First-principles data

Formula; Symmetry; System; Functional; Remark; Result
MgO (magnesium oxide); -; Li on the Mg site adjacent to F on the O site (LiMg–FO), minimum-energy configuration at every charge state; HSE06; not checked against measurements; "change in formation energy at a hydrostatic volume change of -1.5% (charge 0) 1 meV; change in formation energy at a hydrostatic volume change of +1.5% (charge 0) -6 meV; change in formation energy at -2% biaxial strain in the (001) plane in the most favourable orientation (charge 0) -26 meV; change in formation energy at +2% biaxial strain in the (001) plane in the most favourable orientation (charge 0) -42 meV; change in formation energy at -1% strain under uniaxial stress along [110] in the most favourable orientation (charge 0) -3 meV; change in formation energy at +1% strain under uniaxial stress along [110] in the most favourable orientation (charge 0) -8 meV"
alpha-quartz germanium dioxide; P3_121, trigonal; F on the O site adjacent to F on the O site (FO–FO), minimum-energy configuration at every charge state; HSE06; not checked against measurements; "change in formation energy at a hydrostatic volume change of -1.5% (charge 0) 22 meV; change in formation energy at a hydrostatic volume change of +1.5% (charge 0) -22 meV; change in formation energy at -2% biaxial strain in the (001) plane (charge 0) 91 meV; change in formation energy at +2% biaxial strain in the (001) plane (charge 0) -82 meV; change in formation energy at -1% strain under uniaxial stress along [100] in the most favourable orientation (charge 0) -2 meV; change in formation energy at +1% strain under uniaxial stress along [100] in the most favourable orientation (charge 0) -28 meV"
4H-SiC; P63mc; Be on Si's site next to F on C's site, in its lowest form at each charge; HSE06; not checked against measurements; "change in formation energy at a hydrostatic volume change of -1.5% (charge -1, Fermi level at the valence band top) 41 meV; change in formation energy at a hydrostatic volume change of +1.5% (charge -1, Fermi level at the valence band top) -51 meV; change in formation energy at -2% biaxial strain in the (001) plane (charge -1, Fermi level at the valence band top) -230 meV; change in formation energy at +2% biaxial strain in the (001) plane (charge -1, Fermi level at the valence band top) -106 meV; change in formation energy at -1% strain under uniaxial stress along [100] in the most favourable orientation (charge -1, Fermi level at the valence band top) -219 meV; change in formation energy at +1% strain under uniaxial stress along [100] in the most favourable orientation (charge -1, Fermi level at the valence band top) -96 meV"
c-boron arsenide; -; Fe on the B site (FeB), minimum-energy configuration at every charge state; HSE06; "the spin is unsure; not checked against measurements"; "change in formation energy at a hydrostatic volume change of -1.5% (charge 0) 216 meV; change in formation energy at a hydrostatic volume change of +1.5% (charge 0) -211 meV; change in formation energy at -2% biaxial strain in the (001) plane in the most favourable orientation (charge 0) 419 meV; change in formation energy at +2% biaxial strain in the (001) plane in the most favourable orientation (charge 0) -443 meV; change in formation energy at -1% strain under uniaxial stress along [110] in the most favourable orientation (charge 0) 103 meV; change in formation energy at +1% strain under uniaxial stress along [110] in the most favourable orientation (charge 0) -110 meV"
GaP (gallium phosphide); -; Hf on the Ga site (HfGa), minimum-energy configuration at every charge state; HSE06; not checked against measurements; "change in formation energy at a hydrostatic volume change of -1.5% (charge 0) 97 meV; change in formation energy at a hydrostatic volume change of +1.5% (charge 0) -94 meV; change in formation energy at -2% biaxial strain in the (001) plane in the most favourable orientation (charge 0) 58 meV; change in formation energy at +2% biaxial strain in the (001) plane in the most favourable orientation (charge 0) -223 meV; change in formation energy at -1% strain under uniaxial stress along [110] in the most favourable orientation (charge 0) 15 meV; change in formation energy at +1% strain under uniaxial stress along [110] in the most favourable orientation (charge 0) -52 meV"
wurtzite GaN; P63mc; Nb on Ga's site, in its lowest form at each charge; HSE06; not checked against measurements; "change in formation energy at a hydrostatic volume change of -1.5% (charge +1, Fermi level at the valence band top) 111 meV; change in formation energy at a hydrostatic volume change of +1.5% (charge +1, Fermi level at the valence band top) -106 meV; change in formation energy at -2% biaxial strain in the (001) plane (charge +1, Fermi level at the valence band top) 363 meV; change in formation energy at +2% biaxial strain in the (001) plane (charge +1, Fermi level at the valence band top) -228 meV; change in formation energy at -1% strain under uniaxial stress along [100] in the most favourable orientation (charge +1, Fermi level at the valence band top) 81 meV; change in formation energy at +1% strain under uniaxial stress along [100] in the most favourable orientation (charge +1, Fermi level at the valence band top) -43 meV"
alpha-quartz SiO2; P3221; Mg on Si's site next to interstitial Li, in its lowest form at each charge; HSE06; "the spin is unsure; the supercell may bias an open shell's anisotropy; not checked against measurements"; "change in formation energy at a hydrostatic volume change of -1.5% (charge +1, Fermi level at the valence band top) 63 meV; change in formation energy at a hydrostatic volume change of +1.5% (charge +1, Fermi level at the valence band top) -58 meV; change in formation energy at -2% biaxial strain in the (001) plane (charge +1, Fermi level at the valence band top) 161 meV; change in formation energy at +2% biaxial strain in the (001) plane (charge +1, Fermi level at the valence band top) -185 meV; change in formation energy at -1% strain under uniaxial stress along [100] in the most favourable orientation (charge +1, Fermi level at the valence band top) -2 meV; change in formation energy at +1% strain under uniaxial stress along [100] in the most favourable orientation (charge +1, Fermi level at the valence band top) -57 meV"
sinoite (disilicon dinitride oxide); -; O vacancy adjacent to B on the Si site (VO–BSi), minimum-energy configuration at every charge state; HSE06; not checked against measurements; "change in formation energy at a hydrostatic volume change of -1.5% (charge +1, Fermi level at the valence band top) -51 meV; change in formation energy at a hydrostatic volume change of +1.5% (charge +1, Fermi level at the valence band top) 39 meV; change in formation energy at -2% biaxial strain in the (001) plane (charge +1, Fermi level at the valence band top) -124 meV; change in formation energy at +2% biaxial strain in the (001) plane (charge +1, Fermi level at the valence band top) -56 meV; change in formation energy at -1% strain under uniaxial stress along [100] (charge +1, Fermi level at the valence band top) -25 meV; change in formation energy at +1% strain under uniaxial stress along [100] (charge +1, Fermi level at the valence band top) 5 meV"
HfZrO4 (HZO); Pc, monoclinic; W on the Hf site adjacent to Al on the Hf site (WHf–AlHf), ordered alloy, ground-state structure in each charge state; HSE06; "the supercell may bias an open shell's anisotropy; not checked against measurements"; "change in formation energy at a hydrostatic volume change of -1.5% (charge -1, Fermi level at the valence band top) -113 meV; change in formation energy at a hydrostatic volume change of +1.5% (charge -1, Fermi level at the valence band top) 98 meV; change in formation energy at -2% biaxial strain in the (001) plane (charge -1, Fermi level at the valence band top) -270 meV; change in formation energy at +2% biaxial strain in the (001) plane (charge -1, Fermi level at the valence band top) 78 meV; change in formation energy at -1% strain under uniaxial stress along [100] (charge -1, Fermi level at the valence band top) -30 meV; change in formation energy at +1% strain under uniaxial stress along [100] (charge -1, Fermi level at the valence band top) 9 meV"
C; Fd-3m; Mg on C's site next to S on C's site, in its lowest form at each charge; HSE06; -; "change in formation energy at a hydrostatic volume change of -1.5% (charge +1, Fermi level at the valence band top) 677 meV; change in formation energy at a hydrostatic volume change of +1.5% (charge +1, Fermi level at the valence band top) -665 meV; change in formation energy at -2% biaxial strain in the (001) plane in the most favourable orientation (charge +1, Fermi level at the valence band top) 1712 meV; change in formation energy at +2% biaxial strain in the (001) plane in the most favourable orientation (charge +1, Fermi level at the valence band top) -1377 meV; change in formation energy at -1% strain under uniaxial stress along [110] in the most favourable orientation (charge +1, Fermi level at the valence band top) 293 meV; change in formation energy at +1% strain under uniaxial stress along [110] in the most favourable orientation (charge +1, Fermi level at the valence band top) -470 meV"
AlAs (aluminum arsenide); -; vanadium on the Al site, minimum-energy configuration at every charge state; HSE06; not checked against measurements; "change in formation energy at a hydrostatic volume change of -1.5% (charge 0) 18 meV; change in formation energy at a hydrostatic volume change of +1.5% (charge 0) -18 meV; change in formation energy at -2% biaxial strain in the (001) plane in the most favourable orientation (charge 0) 14 meV; change in formation energy at +2% biaxial strain in the (001) plane in the most favourable orientation (charge 0) -33 meV; change in formation energy at -1% strain under uniaxial stress along [110] in the most favourable orientation (charge 0) 5 meV; change in formation energy at +1% strain under uniaxial stress along [110] in the most favourable orientation (charge 0) -8 meV"
beta-gallium oxide; C2/m, monoclinic; Mg on the Ga site adjacent to Be on the Ga site (MgGa–BeGa), minimum-energy configuration at every charge state; HSE06; "the supercell may bias an open shell's anisotropy; not checked against measurements"; "change in formation energy at a hydrostatic volume change of -1.5% (charge -1, Fermi level at the valence band top) -55 meV; change in formation energy at a hydrostatic volume change of +1.5% (charge -1, Fermi level at the valence band top) 46 meV; change in formation energy at -2% biaxial strain in the (001) plane (charge -1, Fermi level at the valence band top) -28 meV; change in formation energy at +2% biaxial strain in the (001) plane (charge -1, Fermi level at the valence band top) -144 meV; change in formation energy at -1% strain under uniaxial stress along [100] (charge -1, Fermi level at the valence band top) 26 meV; change in formation energy at +1% strain under uniaxial stress along [100] (charge -1, Fermi level at the valence band top) -32 meV"
bixbyite indium oxide; Ia-3, cubic; Ga on the In site adjacent to C on the O site (GaIn–CO), minimum-energy configuration at every charge state; HSE06; "the supercell may bias an open shell's anisotropy; not checked against measurements"; "change in formation energy at a hydrostatic volume change of -1.5% (charge +3, Fermi level at the valence band top) 226 meV; change in formation energy at a hydrostatic volume change of +1.5% (charge +3, Fermi level at the valence band top) -248 meV; change in formation energy at -2% biaxial strain in the (001) plane in the most favourable orientation (charge +3, Fermi level at the valence band top) 80 meV; change in formation energy at +2% biaxial strain in the (001) plane in the most favourable orientation (charge +3, Fermi level at the valence band top) -444 meV; change in formation energy at -1% strain under uniaxial stress along [110] in the most favourable orientation (charge +3, Fermi level at the valence band top) -22 meV; change in formation energy at +1% strain under uniaxial stress along [110] in the most favourable orientation (charge +3, Fermi level at the valence band top) -102 meV"
AlN (aluminum nitride); -; Al vacancy adjacent to Be on the Al site (VAl–BeAl), minimum-energy configuration at every charge state; HSE06; "the spin is unsure; the pair may not be bound; not checked against measurements"; "change in formation energy at a hydrostatic volume change of -1.5% (charge -2, Fermi level at the valence band top) 12 meV; change in formation energy at a hydrostatic volume change of +1.5% (charge -2, Fermi level at the valence band top) -32 meV; change in formation energy at -2% biaxial strain in the (001) plane (charge -2, Fermi level at the valence band top) 330 meV; change in formation energy at +2% biaxial strain in the (001) plane (charge -2, Fermi level at the valence band top) -533 meV; change in formation energy at -1% strain under uniaxial stress along [100] in the most favourable orientation (charge -2, Fermi level at the valence band top) 67 meV; change in formation energy at +1% strain under uniaxial stress along [100] in the most favourable orientation (charge -2, Fermi level at the valence band top) -108 meV"
α-alumina; -; Zn on the Al site adjacent to Si on the Al site (ZnAl–SiAl), minimum-energy configuration at every charge state; HSE06; not checked against measurements; "change in formation energy at a hydrostatic volume change of -1.5% (charge 0) 47 meV; change in formation energy at a hydrostatic volume change of +1.5% (charge 0) -47 meV; change in formation energy at -2% biaxial strain in the (001) plane (charge 0) 102 meV; change in formation energy at +2% biaxial strain in the (001) plane (charge 0) -103 meV; change in formation energy at -1% strain under uniaxial stress along [100] in the most favourable orientation (charge 0) 17 meV; change in formation energy at +1% strain under uniaxial stress along [100] in the most favourable orientation (charge 0) -19 meV"
rutile tin dioxide; -; Zn on the Sn site adjacent to Nb on the Sn site (ZnSn–NbSn), minimum-energy configuration at every charge state; HSE06; not checked against measurements; "change in formation energy at a hydrostatic volume change of -1.5% (charge -1, Fermi level at the valence band top) -5 meV; change in formation energy at a hydrostatic volume change of +1.5% (charge -1, Fermi level at the valence band top) -3 meV; change in formation energy at -2% biaxial strain in the (001) plane (charge -1, Fermi level at the valence band top) 36 meV; change in formation energy at +2% biaxial strain in the (001) plane (charge -1, Fermi level at the valence band top) -63 meV; change in formation energy at -1% strain under uniaxial stress along [100] in the most favourable orientation (charge -1, Fermi level at the valence band top) 7 meV; change in formation energy at +1% strain under uniaxial stress along [100] in the most favourable orientation (charge -1, Fermi level at the valence band top) -3 meV"